Computed values

* strontium chromium niobium oxide (Sr3Cr2NbO9) (P-3m1): r2SCAN+U largest spin moment within a sphere 2.00 μB